{"compound": "hydroxylated monoclinic ZrO2(-111), with 4.5 bridging OH per nm²", "system": "ordered monolayer of the silanetriol C18H40O3Si (O-H* + R-Si(OH)3 → O-Si(OH)2R* + H2O, R = octadecyl)", "method": "optB88-vdW on rev-vdW-DF2 geometries", "remark": "this kind of calculation missed its lab check; the silanes aren't cross-linked; at one density or more, includes a rearrangement of the surface; at one density or more, protons moved, so the layer isn't quite the equation's product", "preferred areal density based on per-molecule energy (2.25 versus 4.51) [molecules/nm²]": 2.25}
{"compound": "clean Ag(111)", "system": "ordered monolayer of the carboxylic acid C13H23F3O2 (R-COOH → RCOO* + ½ H2, R = 12,12,12-trifluorododecyl)", "method": "r2SCAN+rVV10 on rev-vdW-DF2 geometries", "remark": "this kind of calculation missed its lab check", "most stable coverage by energy per molecule (among 3.47, 3.97 and 4.63) [molecules/nm²]": 4.63}
{"compound": "unpassivated (110) face of rutile-structured TiO2", "system": "ordered monolayer of the phosphonic acid C11H25O4P (R-PO(OH)2 → RPO3H* + H*, R = 11-hydroxyundecyl, H* on a surface anion)", "method": "rev-vdW-DF2", "remark": "this kind of calculation missed its lab check; sensitive to the slab's thickness; at one density or more, not every molecule is bonded to the surface; at one density or more, protons moved, so the layer isn't quite the equation's product", "most stable coverage by energy per molecule (among 2.61, 3.49 and 5.23) [molecules/nm²]": 2.61}